{"formula": "Zn₃MgSe₄", "sg": "P4̄3m, no. 215", "case": "Ir_Mg center, alloy with an ordered atomic arrangement", "xc": "r²SCAN", "remark": "the spin is unsure", "Ir site-projected magnetic moment inside the PAW augmentation sphere, defect charge +1 [Bohr magnetons]": 1.13, "Ir site-projected magnetic moment inside the PAW augmentation sphere, defect charge 0 [Bohr magnetons]": 1.77, "Ir site-projected magnetic moment inside the PAW augmentation sphere, defect charge -1 [Bohr magnetons]": 1.27}
{"formula": "amidinate ligand loss from Al(N(CH₃)₂)(Me-amd)* to give Al(N(CH₃)₂)* and Me-amd* on Al/Ru-terminated RuAl(110)", "case": "Me-amd: N,N'-dimethylacetamidinate", "xc": "harmonic transition-state theory on RPBE//rev-vdW-DF2", "log10 k_fwd (s⁻¹) at 200 °C": 2.5, "log10 k_fwd (s⁻¹) at 300 °C": 4.2, "log10 k_fwd (s⁻¹) at 400 °C": 5.4, "log10 of the reverse rate constant in s⁻¹ at 300 °C, per site at unit coverages": 5.8}
{"formula": "clean Rh(111) surface", "case": "band of the symmetric C-H stretch of CH3 bonded to C (the higher in wavenumber of 2 such; one mode per cell) at the reacting site after the step ZnEt2 → ZnEt* + Et*, A_cell = 1.0 nm²", "xc": "rev-vdW-DF2", "remark": "such values missed their lab check in r2SCAN+rVV10; the product may have lower forms", "ν̃_harm [cm-1]": 2905}
{"formula": "amorphous SnO₂ network", "case": "reaction Sn-O + H2O → Sn-OH + H-O of one molecule with one Sn-O bond, in the product state for one representative 2.04 Å Sn–O bond, attacked Sn initially coordinated by 7 O, leaving O by 3 Sn at 109° and 133° to that bond", "xc": "r2SCAN+rVV10", "remark": "a learned potential made the glass; other bonds change too", "net atomic charge on the attacked Sn (Bader) [e]": 2.56, "QTAIM charge of the leaving O atom [e]": -1.25, "AIM charge on the oxygen atom from the reactant molecule [e]": -1.30, "partial charge (Bader) on the transferred H [e]": 0.60}
{"formula": "tetragonal GeO₂", "case": "Cd_Ge center, charge 0, spin 1, about D2h symmetry, nucleus: O with 3 Ge at 1.88 to 1.89 Å, 4.36 Å from the atom with the most spin, mean of 2 alike", "xc": "DD-PBE0 on HSE06 geometries", "¹⁷O A_iso [MHz]": -3.98, "axial component of the ¹⁷O hyperfine tensor, (A∥ − A_iso)/2 [MHz]": -3.65, "nuclear quadrupole coupling constant of ¹⁷O [MHz]": 8.13, "site spin magnetisation (Voronoi-cell integration) [electrons]": 0.039}
{"formula": "AlInP₂", "sg": "P4̄m2, no. 115", "case": "Ni_In center", "xc": "HSE", "remark": "this method missed its lab check", "most positive stable charge state [e]": 0.00, "lowest value of q among the stable charge states [e]": -2}
{"formula": "oxygen vacancy in 1:3:6 amorphous In-Ga-Zn oxide (In:Ga:Zn cation ratio)", "case": "154-atom cell, configuration 3", "xc": "HISS + transition-state theory with r2SCAN prefactors", "remark": "a learned potential made the glass; not checked against measurements", "log10 of the defect diffusivity in cm²/s, charge +2, 100 °C": -24.3, "log10 of the defect diffusivity in cm²/s, charge +2, 200 °C": -19.2, "log10 of the defect diffusivity in cm²/s, charge +2, 300 °C": -16.0}
{"formula": "4H-SiC", "sg": "P63mc", "case": "P on Si's site next to Sc on Si's site, 4H polytype, charge 0, C1 symmetry, local vibrational mode: the only one, mostly of atoms other than the defect's P, in a phonon gap", "xc": "r²SCAN", "remark": "its lab check passed, but had no case like this", "¹²C→¹³C isotope shift of the harmonic frequency for one C atom 1.74 Å from the defect's P [cm-1]": -16.1}
{"formula": "W", "sg": "Pm3̄n, no. 223", "case": "Ge impurity", "xc": "PBEsol on r2SCAN geometries", "remark": "the same calculation in r2SCAN missed its lab check on differences between solutes", "activation energy for vacancy-mediated diffusion at equilibrium, referenced to the most stable site [eV]": 6.09}
{"formula": "Ge dangling bond (backed by three O) after F addition, near the GeO₂/Ge(001) interface", "case": "3.6 angstroms inside the GeO₂ (amorphous) from interface 2", "xc": "HSE", "remark": "one site in one model; a nearby site is lower; a lower state of another sort isn't counted; the site was built around H, so may be tight; a lower structure may be missing; not checked against measurements", "binding energy of F relative to a free F atom (positive if bound), charge state 0 before and after binding [eV]": 5.14, "E_bind (isolated F atom reference, EF = EV + Eg/2 of Ge, > 0 if bound) [eV]": 5.14}
{"formula": "freestanding ZrO₂ membrane with (011) faces and 8 cation layers, derived from the polar oIII polymorph (Pca2_1)", "case": "top and bottom surfaces each with 3 adsorbed HCl per 38 Å² cell, polar direction c", "xc": "LDA on r2SCAN+rVV10 geometries", "remark": "not checked against measurements; includes the effect of the field from its faces' net charge; the bare film is only metastable; it may have no barrier to the lower form; only metastable", "E_ads per HCl on the clean slab (negative if exothermic) [eV]": -1.734}
{"formula": "α-cristobalite SiO₂(101) slab with single (Q3) silanols at a coverage of 4.9 nm⁻²", "case": "surface O atom (bonded to H and Si, and to Co of the adsorbate; level with the adsorbate-free surface's top heavy atom) beside the adsorbed product of the step O-Co(C5H5)* + HCOOH → O-Co(O2CH)* + CpH (earlier: CoCp2 binds at O-H and loses Cp as CpH), adsorbed at an areal density of 0.61/nm²", "xc": "PBEsol ΔSCF on r2SCAN+rVV10 geometries", "remark": "its lab check passed, but had no case like this; the product may have lower forms", "O 1s binding energy (referenced to the vacuum level of the adsorbate-free surface, calibrated to one measured line) [eV]": 539.47, "O 1s binding energy shift relative to the substrate peak [eV]": 1.53}
{"formula": "MoC", "sg": "P-6m2", "case": "Ti migration by the vacancy mechanism, on Mo's site, paired with a vacancy of Mo", "xc": "RPBE on r2SCAN geometries", "remark": "the same calculation in r2SCAN missed its lab check", "activation energy of diffusion at a fixed vacancy concentration [eV]": 2.65}
{"formula": "the aqueous cleavage of the In-As bond of In(OH)2(H2O)-AsH2 (a cluster model of InAs) by H2SO4", "case": "3 further explicit waters, etchant at 1 mol/L, its parts already together, a path on which the metal first binds the new group", "xc": "PBE0-D3(BJ)/SMD//B3LYP-D4", "remark": "this method missed its lab check; the metal has fewer neighbors than in many solids, so may react far more easily than its film; the metal may hold too few waters; ωB97M-V's barriers on metals are below measured ones", "log10 of the pseudo-first-order Eyring rate constant per bond in s⁻¹ at 25 °C and 1 mol/L preassociated etchant": -2.7}
{"formula": "loss of the cyclic CCH₂CH₂CHCHCH₂CH₂CH ligand from adsorbed Ir(cyclo-CCH₂CH₂CHCHCH₂CH₂CH) to the Ir(100) surface, leaving Ir*", "xc": "optB88-vdW//rev-vdW-DF2", "remark": "this method puts whole depositions too far uphill", "reaction energy with each species adsorbed separately [eV]": 0.44}
{"formula": "GaP", "sg": "F4̄3m, no. 216", "case": "primary knock-on gallium atom, 144-atom cell, T = 0 K, struck atom bound to 4 P atoms, initial momentum tilted about 3° from [1̄1̄1̄] and 68° from the direction of a bonding partner, P atom 4.0 Å forward along the recoil axis at a lateral offset of 2.1 Å", "xc": "r2SCAN molecular dynamics", "remark": "not checked against measurements; from the kinematics of one head-on collision with a free atom", "lowest H ion impact energy that can deliver the threshold recoil for any residual damage [eV]": 169, "lowest He ion impact energy that can deliver the threshold recoil for any residual damage [eV]": 46.4, "lowest B ion impact energy that can deliver the threshold recoil for any residual damage [eV]": 20.5, "lowest F ion impact energy that can deliver the threshold recoil for any residual damage [eV]": 14.1, "lowest Ar ion impact energy that can deliver the threshold recoil for any residual damage [eV]": 10.3, "lowest As ion impact energy that can deliver the threshold recoil for any residual damage [eV]": 9.53}